crystal & symmetry & method & bulk modulus K [GPa] \\
\hline
Ga2MnWO8 & Cmmm & PBEsol & 197 \\